Calculated properties

## single W atom on free-standing graphene with a C monovacancy whose 3 edge atoms are substituted by N
HSE06+rVV10 on r2SCAN+rVV10 geometries results
remark: the same calculation in r2SCAN+rVV10 missed its lab check; a lower state that displaces an atom of the sheet isn't counted
binding energy (at its deepest site, against the free atom, positive if bound): 5.61 eV
energy relative to an adatom on the pristine sheet (at its deepest site): -5.06 eV

## cubic copper in Fm-3m, Zn_Cu-N_i pair, supercell of 108 sites, pair distance 1.99 Å, 4 shared host neighbours, N with 5 neighbouring Cu
DFT (r2SCAN) results
remark: not checked against measurements
binding energy (positive if they attract): -0.090 eV

## one Y atom adsorbed on free-standing monolayer h-BN perforated by a six-atom (one-ring) hole
RPBE on r2SCAN+rVV10 geometries results
remark: the same calculation in r2SCAN+rVV10 missed its lab check
binding energy (at its deepest site, against the free atom, positive if bound): 7.62 eV
energy relative to an adatom on the pristine sheet (at its deepest site): -7.67 eV

## single Sc atom on freestanding pristine monolayer 1H-WSe2
rev-vdW-DF2 on r2SCAN+rVV10 geometries results
remark: the same calculation in r2SCAN+rVV10 missed its lab check
binding energy (at its deepest site, against the free atom, positive if bound): 1.49 eV
energy relative to the free atom (at the transition state for passing through): 0.13 eV

## one Mo atom on free-standing monolayer 1H-MoTe2 with O in place of one Te of the upper face
RPBE on r2SCAN+rVV10 geometries results
remark: the same calculation in r2SCAN+rVV10 missed its lab check
binding energy (at its deepest site, against the free atom, positive if bound): 3.27 eV
energy relative to the free atom (at the transition state for passing through): 0.23 eV
energy relative to an adatom on the pristine sheet (at its deepest site): -2.70 eV
energy relative to an adatom on the pristine sheet (at the transition state for passing through): 0.81 eV

## isolated Mo atom on free-standing monolayer 1H-MoS2 stretched biaxially by 6%, with two closest-spaced S vacancies on opposite faces
r2SCAN+rVV10 results
remark: this method missed its lab check
binding energy (at its deepest site, against the free atom, positive if bound): 5.33 eV
energy relative to the free atom (at the transition state for passing through): -4.16 eV
energy relative to bulk Mo (at its deepest site): 0.66 eV
energy relative to bulk Mo (at the transition state for passing through): 1.83 eV
energy relative to an adatom on the pristine sheet (at its deepest site): -3.27 eV
energy relative to an adatom on the pristine sheet (at the transition state for passing through): -2.11 eV

## single Ni atom on suspended single-layer 1T-HfSe2 with one V_Se in the top face
HSE06+rVV10 on r2SCAN+rVV10 geometries results
remark: the same calculation in r2SCAN+rVV10 missed its lab check
binding energy (at its deepest site, against the free atom, positive if bound): 3.69 eV
energy relative to the free atom (at the transition state for passing through): -2.72 eV
energy relative to an adatom on the pristine sheet (at its deepest site): -0.51 eV
energy relative to an adatom on the pristine sheet (at the transition state for passing through): 0.47 eV

## one Ni atom on free-standing monolayer InSe with one Se vacancy in the upper face
rev-vdW-DF2 on r2SCAN+rVV10 geometries results
remark: the same calculation in r2SCAN+rVV10 missed its lab check
binding energy (at its deepest site, against the free atom, positive if bound): 4.99 eV
energy relative to the free atom (at the transition state for passing through): -2.99 eV

## single Nb atom on freestanding pristine monolayer 1H-WS2
r2SCAN+rVV10 results
remark: this method missed its lab check; a lower state that displaces an atom of the sheet isn't counted
binding energy (at its deepest site, against the free atom, positive if bound): 2.07 eV
energy relative to bulk Nb (at its deepest site): 4.70 eV

## one Y atom on free-standing monolayer 1H-MoS2 with a 21.8° tilt boundary of pentagons and heptagons, with Mo-Mo bonds
rev-vdW-DF2 on r2SCAN+rVV10 geometries results
remark: the same calculation in r2SCAN+rVV10 missed its lab check
binding energy (at its deepest site, against the free atom, positive if bound): 6.25 eV
energy relative to the free atom (at the transition state for passing through): -2.14 eV
energy relative to an adatom on the pristine sheet (at its deepest site): -3.71 eV
energy relative to an adatom on the pristine sheet (at the transition state for passing through): 0.39 eV

## one Al atom on a perfect, vacancy-free 1T-PtS2 ML sheet (freestanding)
r2SCAN+rVV10 results
remark: this method missed its lab check
binding energy (at its deepest site, against the free atom, positive if bound): 4.61 eV
energy relative to the free atom (at the transition state for passing through): -1.75 eV
energy relative to bulk Al (at its deepest site): -0.87 eV
energy relative to bulk Al (at the transition state for passing through): 1.99 eV

## cubic aluminum in Fm-3m, Cu-F complex (substitutional Cu and off-center substitutional F on two Al sites), 108-site supercell, pair separation 4.26 Å, lattice-site separation 2.82 Å, no common host neighbors, F coordinated by 3 Al
RPBE on rescaled r2SCAN geometries results
remark: the same calculation in r2SCAN missed its lab check on indium's pairs in Cu and Ag; takes r2SCAN's k-mesh correction, which is too large for this functional; may include binding to the vacancy beside F; may not be converged with the k-mesh
binding energy (positive if they attract): 0.047 eV

## one Na adatom on unsupported monolayer 1H-MoS2 with both S sites of one vertical column occupied by O
RPBE on r2SCAN+rVV10 geometries results
remark: the same calculation in r2SCAN+rVV10 missed its lab check
binding energy (at its deepest site, against the free atom, positive if bound): 1.24 eV
energy relative to the free atom (at the transition state for passing through): 5.98 eV
energy relative to an adatom on the pristine sheet (at its deepest site): -0.37 eV
energy relative to an adatom on the pristine sheet (at the transition state for passing through): 6.85 eV

## single Mn atom on freestanding pristine monolayer 1H-NbS2
rev-vdW-DF2 results
remark: the same calculation in r2SCAN+rVV10 missed its lab check
binding energy (at its deepest site, against the free atom, positive if bound): 4.01 eV
energy relative to the free atom (at the transition state for passing through): -1.16 eV
energy relative to bulk Mn (at its deepest site): -0.07 eV
energy relative to bulk Mn (at the transition state for passing through): 2.78 eV

## one Ti atom on free-standing pristine graphene, at 2% biaxial tension
RPBE on r2SCAN+rVV10 geometries results
remark: the same calculation in r2SCAN+rVV10 missed its lab check
binding energy (at its deepest site, against the free atom, positive if bound): 1.35 eV
energy relative to the free atom (at the transition state for passing through): 4.76 eV

## isolated Mn atom on suspended graphene with a 555-777 reconstructed double vacancy
r2SCAN+rVV10 results
remark: this method missed its lab check
binding energy (at its deepest site, against the free atom, positive if bound): 1.76 eV
energy relative to bulk Mn (at its deepest site): 1.69 eV
energy relative to an adatom on the pristine sheet (at its deepest site): -1.35 eV